Simulation summary

DFT-r2SCAN run on hexagonal KBeP (P63/mmc), (0001) slab (remark: may be polar) finished: specific surface energy = 1.17 J/m^2
DFT-r2SCAN run on orthorhombic NaLaTa2O7 (Imma), (101) slab finished: specific surface energy = 1.29 J/m^2
DFT-r2SCAN run on Ni3Os2Al6 (Immm), (101) surface, no spin finished: specific surface energy = 2.13 J/m^2
r2SCAN+U run on Sr3Fe2TiO8 (P4/mmm), (110) surface finished: specific surface energy = 1.24 J/m^2
DFT-r2SCAN run on KHg2InS4 (I222), (010) surface finished: specific surface energy = 0.16 J/m^2
r2SCAN+rVV10 run on orthorhombic Zn3Se2S (Cmc21), (100) slab finished: specific surface energy = 0.52 J/m^2
DFT-r2SCAN run on monoclinic Lu5CdSc5SiO18 (Pc), (110) slab finished: specific surface energy = 1.31 J/m^2
r2SCAN+rVV10 run on MgSnBi2 (I-42d), (112) surface finished: specific surface energy = 0.47 J/m^2
DFT-r2SCAN run on La2Y3Si3C (P63/mcm), (10-12) surface finished: specific surface energy = 0.74 J/m^2
DFT-r2SCAN run on orthorhombic YPd5In (Cmmm), (010) slab finished: specific surface energy = 0.94 J/m^2
DFT-r2SCAN run on hexagonal ZnMoN2 (P63mc), (0001) slab finished: specific surface energy = 2.19 J/m^2
r2SCAN+rVV10 run on orthorhombic CaY2Te4 (Pnma), (210) slab finished: specific surface energy = 0.43 J/m^2
r2SCAN+rVV10 run on monoclinic Sc2Hf3N6 (C2/m), (001) slab finished: specific surface energy = 0.69 J/m^2
DFT-r2SCAN run on PdPtSe2 (P42/m), (121) surface finished: specific surface energy = 0.77 J/m^2
DFT-r2SCAN run on monoclinic Nb3GaSi5 (C2), (11-1) slab finished: specific surface energy = 1.92 J/m^2
r2SCAN+rVV10 run on tetragonal CsPb (I41/acd), (114) slab (remark: perhaps lowered by a distortion) finished: specific surface energy = 0.34 J/m^2
DFT-r2SCAN run on rhombohedral Sc15VRu8OsPt7 (R3m), (01-18) slab finished: specific surface energy = 2.11 J/m^2
r2SCAN+rVV10 run on monoclinic HfSe2Cl2 (C2/m), (11-2) slab finished: specific surface energy = 0.24 J/m^2
DFT-r2SCAN run on monoclinic In2GeS4 (C2/m), (100) slab finished: specific surface energy = 0.07 J/m^2
r2SCAN+U run on monoclinic Cu3Ge2Nb2O12 (C2/m), (10-1) slab finished: specific surface energy = 1.91 J/m^2
DFT-r2SCAN run on hexagonal KNbTe2 (P63/mmc), (0001) slab (remark: may be polar) finished: specific surface energy = 0.77 J/m^2
DFT-r2SCAN run on tetragonal ScFe2Sn (I4/mmm), (112) slab finished: specific surface energy = 1.19 J/m^2
DFT-r2SCAN run on hexagonal BaPbSi3O9 (P-6c2), (10-12) slab (remark: may be polar) finished: specific surface energy = 1.16 J/m^2
DFT-r2SCAN run on tetragonal Mo2GaB2 (P4/mbm), (100) slab finished: specific surface energy = 2.22 J/m^2